[r2SCAN-D4//ωB97X-D3(BJ)] dissociative attachment process e + NiF(OH) → F⁻ + Ni(OH) in the gas phase (remark: not checked against measurements): thermodynamic threshold energy at 0 K = 2.03 eV
[ωB97X-D3(BJ)] gaseous SiMe2(iPr)⁺, singlet, cation of: isopropyldimethylsilicon: Hirshfeld charge of the silicon atom = 0.68 e, stockholder (Hirshfeld) charge on each methyl ligand = 0.08 e, net charge on the isopropyl ligand from Hirshfeld population analysis = 0.16 e
[r2SCAN+rVV10] chlorinated monoclinic HfO2(-111) slab with a terminal Cl density of 2.3 nm⁻² and a bridging Cl density of 6.9 nm⁻², MoOCl4 adsorbed, supercell area of 1.31 nm² (remark: includes the strain of a crowded layer): shortest adsorbate–surface Mo–Cl distance (Mo of the adsorbate, Cl of the surface) = 3.11 Å, net QTAIM (Bader) charge of the adsorbed species = -0.02 e
[DD-PBE0] N-for-O substitution in amorphous Ga-Zn oxide with 2 Ga to every 1 Zn, O site originally coordinated by three Ga atoms at 1.89, 1.93 and 1.96 Å (remark: a learned potential made the glass; not checked against measurements, and a related check on crystals missed; a single hole may be bound too weakly; one site in one model; includes a lasting rearrangement of the glass): E_CBM - E(+/0) = 1.91 eV, E_CBM - E(0/-) = 2.23 eV, E(+/0) - E_VBM = 2.18 eV, E(0/-) - E_VBM = 1.85 eV
[r2SCAN+rVV10] charge-compensated Pr-doped tetragonal ZrO2 (P42/nmc) with Pr on 6.25% of cation sites and vacancies on 1.56% of O sites, cell and ions relaxed to zero stress, single Zr30Pr2O63 SQS cell (remark: not checked against measurements): shortest pseudocubic lattice parameter = 5.114 Å, intermediate-length cell edge in the pseudocubic setting = 5.117 Å, longest cell edge in the pseudocubic setting = 5.216 Å
[transition-state theory on HSE06-D3(BJ)//r2SCAN+rVV10] amorphous Al2O3 with 7.2×10¹⁴ OH/cm², reaction [C6H6N]* + W(CO)6 → [C6H6N]W(CO)5* + CO at a full inhibitor layer of aniline (bound by aniline + OH* → C6H6N* + H2O; 4.5 per nm²), 1.11 nm² slab cell, gas phase at 10 Pa (remark: not checked against measurements; a structure isn't fully relaxed; from a constrained structure, not a true saddle; one patch of a glass that a learned potential made; the slab has a lower form; with estimated vibrations): Arrhenius activation energy of the surface reaction starting from the adsorbed state at 250 °C = 5.10 eV, log10 of the forward rate constant from the adsorbed state (s⁻¹) at 250 °C = -37.0, log10 of the reaction probability per surface collision at 250 °C = -50.5
[transition-state theory on r2SCAN+rVV10] clean W(110) surface, bis(ethylbenzene)molybdenum adsorbed on a full inhibitor layer of acetylacetone (enol) (bound by Hacac → C5H7O2* + ½ H2; 2.7 per nm²), less one molecule per cell,, supercell area of 1.48 nm² (remark: not checked against measurements; with estimated vibrations): Arrhenius activation energy of molecular desorption at 250 °C = 1.31 eV, log10 of the pre-exponential factor for molecular desorption in s⁻¹ at 250 °C = 19.9, decadic logarithm of the molecular desorption rate constant in s⁻¹ at 150 °C = 4.3, decadic logarithm of the molecular desorption rate constant in s⁻¹ at 250 °C = 7.3, decadic logarithm of the molecular desorption rate constant in s⁻¹ at 350 °C = 9.3
[r2SCAN-D4//ωB97X-D3(BJ)] gas-phase dissociative ionization e⁻ + ZrCl4(NMe3) → ZrCl4⁺ + NMe3 + 2 e⁻ (remark: not checked against measurements): thermodynamic threshold energy at 0 K = 12.02 eV
[r2SCAN+rVV10] hydroxylated (101) surface of α-cristobalite SiO2, initially with 4.9 single silanol groups nm⁻², after adsorbing 4.9 HCl nm⁻², reaction HCl(g) → HCl(surface, split or whole), cell area 1.63 nm² (remark: not checked against measurements): mean energy change of the reaction on going from zero to this coverage = -0.54 eV, mean energy change of the reaction on going from 3.7 nm⁻² to this coverage = -0.56 eV
[r2SCAN] B20 CoSi(001) / 7 atomic planes of N-terminated rock-salt TaN(111) / B20 CoSi(001) junction, bottom/middle/top, surface cell ratio 5:12:5, ε_max = 2.7%, in-plane rotation of close-packed rows between adjacent crystals 7° (lower interface), 7° (upper interface) (remark: an idealized interface; a layer is distorted or partly rebuilt; a lower structure may exist): vertical distance between the facing atomic planes of TaN and the CoSi above it = 2.59 Å, closest N-Si approach between the TaN and the upper CoSi = 1.82 Å, closest N-Co approach between the TaN and the upper CoSi = 2.13 Å, closest Ta-Si approach between the TaN and the upper CoSi = 2.56 Å, closest Ta-Co approach between the TaN and the upper CoSi = 2.49 Å
[r2SCAN+rVV10] (2×1)-reconstructed Si0.5Ge0.5(100) surface with each dimer atom capped by a single H, band of the Si-H stretch of SiH bonded to three Ge (one mode per cell) at the reacting site before the step Si-H* + HfCl4 → Si-HfCl3* + HCl, simulation cell of 1.2 nm² (remark: not checked against measurements; this method's intensities are noisy on Si and Ge, and weak ones by twofold or more; one random arrangement of the alloy): I_IR per cell (E ⊥ surface) = 18 km/mol
[PBEsol] polar Pca2₁ HfO2 containing Bi on 12.5% of cation sites together with compensating O-site vacancies on 3.12% of O sites, unstressed, one Hf28Bi4O62 special quasi-random structure, single-domain, long axis labelled 1, positive 3 along the polarization relative to the fluorite parent phase (remark: not checked against measurements): second-order elastic constant C11 = 287 GPa, second-order elastic constant C22 = 321 GPa, second-order elastic constant C33 = 322 GPa, second-order elastic constant C23 = 114 GPa, second-order elastic constant C13 = 94 GPa, second-order elastic constant C12 = 121 GPa